Simulation summary

formula	case	method	remark	result
an isolated pair of neutral Y and In atoms	lowest electronic state found, spin-unrestricted	scalar-relativistic r2SCAN	-	net number of unpaired electrons at 1.3 Å 2; net number of unpaired electrons at 1.4 Å 2; net number of unpaired electrons at 1.5 Å 0.00; net number of unpaired electrons at 1.6 Å 0.00; net number of unpaired electrons at 1.8 Å 2; net number of unpaired electrons at 2 Å 2
isolated neutral Sc–Tl atom pair	lowest state identified, spin-unrestricted SCF	scalar-relativistic Hartree-Fock	unlike r2SCAN's	net number of unpaired electrons at 0.6 Å 4; net number of unpaired electrons at 1.1 Å 4; net number of unpaired electrons at 1.8 Å 4; net number of unpaired electrons at 2 Å 4; net number of unpaired electrons at 2.2 Å 4; net number of unpaired electrons at 2.4 Å 4
an isolated pair of neutral Mn and Cu atoms	lowest electronic state found, spin-unrestricted	scalar-relativistic Hartree-Fock	unlike r2SCAN's	net number of unpaired electrons at 0.5 Å 4; net number of unpaired electrons at 0.6 Å 4; net number of unpaired electrons at 1.1 Å 4; net number of unpaired electrons at 1.3 Å 6
an isolated pair of neutral Ga and Pd atoms	lowest electronic state found, spin-unrestricted	scalar-relativistic ωB97M-V	unlike r2SCAN's	net number of unpaired electrons at 1 Å 1